When gaseous Sb(vinyl)3 (name: trivinylantimony) is calculated with ωB97M-V without VV10//ωB97X-D3(BJ), the μ is 0.52 D.
When the aqueous cleavage of the Si-O bond of SiF3-OB(OH)3⁻ (a cluster model of borosilicate glass) by F⁻ (3 additional explicit H₂O, etchant at 1 mol L⁻¹, associative reaction path) is calculated with ωB97M-V/SMD//B3LYP-D4 (remark: this method missed its lab check; continuum solvation is poor at so high a charge), the Gibbs free energy of the reactant complex relative to the separated reactants at 25 °C is 37.7 kJ/mol, the ΔG_TS1 relative to the sum of the isolated reactants (Si–F bond making, T = 25 °C) is 42.5 kJ/mol, the relative Gibbs energy of intermediate 1 (adduct, 25 °C, separated reactants = 0) is -2.5 kJ/mol, the Gibbs free energy of TS2 (Si–O bond formation) relative to the separated reactants at 25 °C is 28.1 kJ/mol, the ΔG of the second intermediate vs. separated reactants (adduct, 25 °C) is 11.4 kJ/mol and the relative free energy of TS3 (2 H transfers, 25 °C, isolated reactants = 0) is 47.0 kJ/mol.